NbMnFeGa [F-43m] | r²SCAN | imaginary part of the interband dielectric function at 0.5 eV: 55 | imaginary part of the interband dielectric function at 0.75 eV: 44 | imaginary part of the interband dielectric function at 1 eV: 35 | imaginary part of the interband dielectric function at 1.25 eV: 25 | imaginary part of the interband dielectric function at 1.5 eV: 20 | imaginary part of the interband dielectric function at 2 eV: 20
YCo₄Si₆ [I4̄2m] | r²SCAN | imaginary part of the interband dielectric function at 0.5 eV: 49 | imaginary part of the interband dielectric function at 0.75 eV: 19 | imaginary part of the interband dielectric function at 1 eV: 9.1 | imaginary part of the interband dielectric function at 1.25 eV: 4.9 | imaginary part of the interband dielectric function at 1.5 eV: 8.6 | imaginary part of the interband dielectric function at 2 eV: 14